{"compound": "CrMoO6", "system": "sheet", "method": "DFT-PBE", "remark": "doubtful", "workfunction [eV]": 7.2}
{"compound": "titanium tribromide", "system": "sheet, at the lattice parameters of TiCl3", "method": "DFT-PBEsol", "workfunction [eV]": 4.8}
{"compound": "molybdenum zirconium selenide (MoZrSe4)", "system": "sheet", "method": "PW91", "workfunction [eV]": 5.7}
{"compound": "CoCrS2I2", "system": "sheet, at the lattice parameters of CoCrS2Br2", "method": "optB88-vdW", "workfunction [eV]": 5.2}
{"compound": "cerium tritelluride", "system": "sheet", "method": "MS2", "remark": "doubtful", "workfunction [eV]": 4.6}
{"compound": "niobium tungsten sulfide (NbW2S6)", "system": "sheet, uniaxial strain of +2.4% parallel to the shortest primitive vector", "method": "DFT-PBEsol", "workfunction [eV]": 5.8}
{"compound": "NbS2", "system": "sheet", "method": "DFT-PBE", "workfunction [eV]": 5.3}
{"compound": "SbVN2Cl2", "system": "sheet, isotropic in-plane strain of +1.6%", "method": "MS2", "workfunction [eV]": 5.8}
{"compound": "tin copper bismuth telluride (SnCuBi4Te8)", "system": "sheet", "method": "PBEsol+D3(BJ)", "remark": "doubtful", "workfunction [eV]": 5.3}
{"compound": "Hf2VSe6", "system": "sheet, +1% biaxial strain in its plane", "method": "WC", "workfunction [eV]": 5.6}
{"compound": "vanadium disulfide", "system": "sheet", "method": "optB88-vdW", "workfunction [eV]": 5.7}
{"compound": "FeCoTe2", "system": "sheet, +0.75% biaxial strain in its plane", "method": "DFT-PBEsol", "remark": "doubtful", "workfunction [eV]": 4.0}